First-principles data

1. AlN in P63mc, 1/3[1-100](0001) slip, slip between the narrowly spaced planes (glide set), 2×10²⁰ conduction electrons per cubic centimetre: r²SCAN modulus of the Burgers vector for this slip 1.794 Å
2. bare W(100), one impact of a neutral 25 eV He atom, incident along the normal, on a line that passes 0.77 Å from W at the top and 1.23 Å from W 1.5 Å below the top, slab at 0 K, depths below the host's highest atom, negative above it: r2SCAN molecular dynamics (remark: one trajectory, not a mean) instantaneous projectile kinetic energy (t = 12.6 fs) 20.24 eV, instantaneous projectile kinetic energy (t = 14.6 fs) 20.64 eV, instantaneous projectile kinetic energy (t = 18.5 fs) 1.52 eV, instantaneous projectile kinetic energy (t = 20.1 fs) 13.82 eV, instantaneous projectile kinetic energy (t = 27.5 fs) 16.64 eV, instantaneous projectile kinetic energy (t = 31.7 fs) 21.14 eV
3. SiH2OH adsorbed on the Mo(321) surface: rev-vdW-DF2 net adsorbate charge (Bader partitioning of the electron density) -0.59 e, adsorption-induced work function shift Δφ for a surface area of 1.11 nm² per adsorbate 0.19 eV, wavenumber of the stiffest harmonic adsorbate mode 3652 cm-1
4. β-Si3N4(0001) surface with 6.0 NH2 groups and 6.0 NH groups per nm², etch step (*N)2(*NH)Si(OH) + HF(g) → (*N)(*NH)SiF(OH) + *NH (HF breaking the Si-N back bond (to *N)), 1.50 nm² surface cell: HSE06-D3(BJ)//r2SCAN+rVV10 with a ωB97M-V cluster correction (remark: r2SCAN+rVV10 missed its lab check on barriers; a higher saddle may lie on the way) activation energy from the adsorbed state 2.00 eV, transition-state energy minus the sum of the isolated reactant energies 1.33 eV, reverse barrier height 1.17 eV
5. Br-terminated Ge(100)-(2×1) (one Br per dimer atom), etch step (*Ge)GeBr3 → *GeBr + GeBr2(g) (GeBr2 leaving; once the site has reacted with 2 Br2), 1.28 nm² surface cell: rev-vdW-DF2//r2SCAN+rVV10 (remark: not checked against measurements; includes the strain of a crowded layer; may include the relief of strain in an etched pit; other bonds change too) reaction energy (to the adsorbed products, before desorption) -0.74 eV
6. the reactant complex of the gas-phase reaction Ru(chd)(CO)2 + cyclo[NHSiH2NHSiH2] → RuH(cyclo[NSiH2NHSiH2])(chd)(CO)2, singlet; second reactant: a molecular model of a silazane ring of two Si; surface modeled: silicon nitride; chd: 1,3-cyclohexadiene: ωB97X-D3(BJ) (remark: a structure keeps a stray imaginary mode) molar entropy at 298 K and 1 bar referenced to the isolated reactants -185.0 J/(mol K)
7. CN(ads) → C(ads) + N(ads) on NiSi(111) with Ni/Si termination: harmonic transition-state theory on rev-vdW-DF2 (remark: this method missed its lab check on barriers; the surface itself rearranges) log10 of the reverse rate coefficient in s⁻¹ per surface site at 300 °C, for unit coverages of the reacting species 0.5
8. otherwise unpassivated Si(001)-(2×1), reaction I* + H* → HI(g) (recombinative desorption) at neighbouring atoms of two dimers in one row (Si-I and Si-H), 2.36 nm² surface cell: rev-vdW-DF2//r2SCAN+rVV10 (remark: not checked against measurements; a bare dimer is flat rather than buckled in some state; the reference surface relaxed to a lower form) energy of reaction to the separated products 2.44 eV
9. non-crystalline SiO2 with 4.1 surface OH groups per square nanometer, reaction O-H* + Hf(NEtMe)4 → O-Hf(NEtMe)3* + HNEtMe (with further changes of bonds; Hf(NEtMe)4 = tetrakis(ethylmethylamido)hafnium), 1.45 nm² surface unit cell, gas-phase pressure of 10 Pa: transition-state theory on rev-vdW-DF2//r2SCAN+rVV10 (remark: not checked against measurements; an upper limit; one patch of a glass that a learned potential made; other bonds change too; the slab has a lower form) E_a for desorption of the gaseous product (Arrhenius, 250 °C) 1.09 eV, common logarithm of k_des in s⁻¹ for the volatile product at 250 °C 7.5
10. aqueous-phase Si–C scission by HF2⁻ in the Si(CH2SiH3)2(OH)-CH2SiH3 cluster model of SiC or SiCO, 3 further explicit waters, etchant at 1 mol/L, an alternative to the lowest path found, dissociative path: ωB97M-V/SMD//B3LYP-D4 (remark: this method missed its lab check; rough, as a constrained structure stands in for a saddle) largest free energy barrier at 25 °C measured from the reactants or any preceding minimum 169.8 kJ/mol
11. the reaction Cu(P(CH3)3)(Cp)* + O* → Cu(cyclo[CCHCHCHCH])(P(CH3)3)* + OH* on Cu(111): optB88-vdW//rev-vdW-DF2 (remark: the same calculation in rev-vdW-DF2 missed its lab check; a lower minimum lies just before the saddle) activation energy relative to the separately adsorbed reactants 0.35 eV
12. amorphous InGaZnO_x (In/Ga/Zn molar ratio 5/1/6), O atom (bonded to 1 In, 1 Ga and 2 Zn; 2.95 Å from the defect) at interstitial H (charge +1; as a hydroxyl; nearest metals Zn at 2.5 Å, Zn at 2.6 Å, In at 2.7 Å, In at 3.0 Å and Zn at 3.3 Å): r²SCAN (remark: such values missed their lab check; a learned potential made the glass) ¹⁷O quadrupole coupling C_Q (eQV_zz/h) -1.33 MHz, η (EFG) 0.58
13. Si2N2O in Cmc21, nitrogen on the oxygen site complexed with hydrogen at an interstitial site (N_O–H_i), charge -1, spin 1/2, about Cs symmetry, nucleus: Si with 1 O at 1.63 Å and 3 N at 1.71 to 1.73 Å, 3.02 Å from the atom with the most spin, mean of 2 alike: DD-PBE0 on HSE06 geometries (remark: this charge is never the stable one) local spin population from Voronoi analysis 0.015 electrons
14. gaseous NEt3, name: triethylamine: ωB97M-V without VV10//ωB97X-D3(BJ) dipole moment μ 0.57 D, mean electronic polarisability at zero frequency 12.9 Å3
15. gas-phase dissociative electron attachment e⁻ + SeHEt → SeEt + H⁻: B2GP-PLYP-D3(BJ)//ωB97X-D3(BJ) (remark: not checked against measurements) thermodynamic threshold (T = 0 K) 2.60 eV
16. unsupported 6-cation-layer (100) slab cleaved from ferroelectric o-HfO2 (Pca21), P ∥ c, 2 NH3(ads) per face, 25 Å² cell: HSE06 on r2SCAN+rVV10 geometries (remark: this method missed its lab check; it may have no barrier to the lower form; sensitive to the arrangement of H; only metastable; the k-mesh can miss a band edge) mean bulk-based ionization potential (IP) of the top and bottom surfaces 5.40 eV
17. polar orthorhombic (Pca21) HfO2 with uncompensated vacancies on 6.25% of the O sites, stress-free, Hf32O60 cell, lowest unconstrained path found for polarization reversal in 32 formula units: PBEsol (remark: not checked against measurements; may be too low; a path that begins at a vacancy wasn't tried) ferroelectric switching energy barrier 47.9 meV per formula unit
18. F interstitial in amorphous In-Ga-O (In:Ga = 1:1), site occupied as fluoride at defect charge -1, In cations 2.22, 2.35 and 2.53 Å from F, electron chemical potential at the CBM, ½F2 reference state: DD-PBE0 (remark: a learned potential made the glass; not checked against measurements; one site in one model) E_f (q = -1) -3.14 eV
19. GaN (wurtzite), Yb content 33.3% of cation sites, zero stress, single Ga32Yb16N48 SQS, lowest-energy unconstrained switching path found, 48 f.u. reversed: HSE06 on r2SCAN+rVV10 geometries (remark: not checked against measurements) ferroelectric switching energy barrier 59.4 meV per formula unit
20. Ba5Al5Pb in P-6m2, r2SCAN-relaxed structure: r2SCAN + Boltzmann transport with a constant relaxation time (remark: this method missed its lab check on Hall coefficients for a constant mean free path) normal Hall coefficient at 295 K (low field along a, negative for n-type conduction) 8.99 ×10⁻¹⁰ m³/C, normal Hall coefficient at 295 K in a weak magnetic field parallel to c (negative for n-type conduction) -13.7 ×10⁻¹⁰ m³/C, direction-averaged ordinary low-field Hall coefficient R_H at 295 K (negative for electrons) 1.44 ×10⁻¹⁰ m³/C
21. 3C-SiC (F-43m) with Sn on 0.926% of the Si sites (4.5×10²⁰ cm⁻³), periodic array of neutral dopants, at the undoped r2SCAN lattice, site symmetry -43m: r²SCAN (remark: not checked against measurements) mean Sn nearest-neighbour bond length 2.090 Å, deviation of the tin position from the ideal site 0.00 Å, average distance from the original host atom to its nearest neighbors before substitution 1.887 Å
22. zinc blende AlN with Sc on 37.5% of the cation sites, stress-free, one quasi-random Al30Sc18N48 cell: HSE06 on r2SCAN+rVV10 geometries (remark: not checked against measurements) VBM position with the wurtzite VBM as zero, anion-aligned -0.18 eV, CBM relative to wurtzite CBM (aligned at the anions) -0.70 eV
23. amorphous phosphosilicate with a 1:8 phosphorus-to-silicon atom ratio (represented by Si32P4O74), reaction Si-O + HF → Si-F + H-O of one molecule with one Si-O bond, one bond chosen as representative, 1.62 Å long, coordination 4 O at the attacked Si and 2 Si at the leaving O, angle at that O 148°: PBE0-D3(BJ) on r2SCAN+rVV10 geometries (remark: the same calculation in r2SCAN+rVV10 missed its lab check on reaction energies; the glass is a bond-switching model) energy of the product minus that of the free molecule plus the empty glass 0.28 eV
24. hydroxyl-covered β-Ga2O3(010) (terminal OH: 5.8/nm², bridging OH: 5.8/nm²) after an uptake of 2.9 HCl/nm², 1.37 nm² surface cell: HSE06//r2SCAN+rVV10 E_v of the slab's upper half relative to E_vac -7.87 eV, E_CBM − E_vac for the slab's top half -3.43 eV
25. MnP-type RhSi(011) slab with one Cl-for-Si substitution 2.6 Å from its Si-terminated surface, crystal axes b, a, c in order of increasing length: BEEF-vdW on rescaled rev-vdW-DF2 geometries (remark: the same calculation in rev-vdW-DF2 missed its lab check on pure metals) reaction energy for substituting Cl for Si, consuming HCl(g) and yielding ½ H2(g) and Si(s) 4.13 eV, E_seg (vs. equivalent site 4.2 Å deep, negative when this site is preferred) 0.56 eV
26. fluorinated anatase TiO2(001), with 4.7 terminal F per nm², etch step HF(g) → F (on 1 Ti) + H (on 1 O) (HF splitting its H-F bond, starting over Ti and O), 1.28 nm² surface cell: RPBE//r2SCAN+rVV10 (remark: not checked against measurements) activation energy from the adsorbed state 0.29 eV, relative energy of the transition state, with the separated reactants as zero 0.38 eV, activation energy of the reverse reaction 0.45 eV, max_(i<j) (E_j − E_i) along the reaction path 0.38 eV
27. 3C-SiC (space group F-43m) with 1.56% of the Si atoms replaced by Bi (7.6×10²⁰ cm⁻³), neutral dopants on a regular lattice, r2SCAN cell of the dopant-free crystal, SOC off: LAK on r2SCAN geometries (remark: not checked against measurements) doping-induced valence band edge shift (aligned at the host cores) -0.028 eV, retained spectral weight at the valence band maximum (VBM) 98 %, Bi contribution to the valence band maximum 0.7 %, dopant-induced CB edge shift (host-core reference) -0.042 eV, spectral weight retained by the conduction band edge 99 %, projection of the CBM state onto Bi 2.8 %
28. CoSi2 in Fm-3m, fluorite lattice, [100] tensile loading under constant 4 GPa hydrostatic confinement, all other strains free to relax, stress and strain as increments from the hydrostatic preload: PBEsol (remark: past the first instability in r2SCAN) true stress at 45% elongation 43.2 GPa, true stress at 47.5% elongation 44.0 GPa, true stress at 50% elongation 44.5 GPa, true stress at 52.5% elongation 45.0 GPa, true stress at 55% elongation 45.2 GPa, true stress at 57.5% elongation 45.3 GPa
29. amorphous InGaZnO_x (In/Ga/Zn molar ratio 1/2/1), O atom (neighbours Ga at 1.96 Å (which has 5 O), In at 2.07 Å (5 O), In at 2.12 Å (6 O); 3.97 Å from the defect) at an O vacancy (charge 0; the missing O was bonded to 2 Ga and 1 Zn; nearest metals Zn at 1.6 Å, Ga at 1.6 Å, Ga at 1.6 Å, Ga at 3.1 Å and Ga at 3.3 Å): r2SCAN with half a core hole (remark: such values missed their lab check; a learned potential made the glass) oxygen K-edge absorption threshold shift ΔE relative to the same atom in the absence of the defect -0.60 eV, O K-edge NEXAFS centroid shift referenced to the same atom without the defect -0.15 eV
30. amorphous InGaZnO_x (In/Ga/Zn molar ratio 3/1/2), O atom (bonded to 1 In, 1 Ga and 1 Zn; 3.66 Å from the defect) at interstitial H (charge -1; as H on metal; nearest metals Zn at 1.6 Å, In at 2.1 Å, Zn at 2.6 Å, Zn at 2.7 Å and Zn at 3.1 Å): HSE06 on r2SCAN geometries (remark: such values missed their lab check; a learned potential made the glass; usually not the lowest form at this charge) ¹⁷O quadrupole coupling C_Q (eQV_zz/h) 5.50 MHz
31. gas-phase dissociative electron attachment e⁻ + GaCl(NMe2)2 → Ga(NMe2)2⁻ + Cl: PBE0-D3(BJ)//ωB97X-D3(BJ) (remark: not checked against measurements) thermodynamic threshold (T = 0 K) 2.93 eV
32. InGaZnO4 in the amorphous phase, In atom (neighbours O at 2.08, 2.12, 2.18, 2.19 and 2.24 Å; nearest metal Zn at 3.24 Å; 4.14 Å from the defect) at an O vacancy (charge +1; the missing O was bonded to 2 In, 1 Ga and 1 Zn; nearest metals In at 1.8 Å, In at 2.1 Å, Ga at 2.1 Å, Zn at 2.7 Å and In at 3.1 Å): HSE06 on r2SCAN geometries (remark: a learned potential made the glass) integrated s spin density within the atom's PAW sphere 0.003 electrons, atomic p spin population (PAW sphere) 0.000 electrons, atomic d spin population ρ_d within the PAW radius 0.000 electrons